{"formula": "O monovacancy close to the am-Al2O3/beta-Ga2O3(-201) heterointerface", "case": "4.4 Å into the amorphous Al2O3 from interface 2, at a site bonded to 3 Al", "xc": "HSE", "remark": "one site in one model; shallow levels aren't counted; a nearby site is lower; a lower state of another sort isn't counted; a lower structure may be missing", "stable charge with the Fermi level at the VBM of β-Ga2O3 [e]": 2, "stable charge with the Fermi level at the CBM of β-Ga2O3 [e]": 1}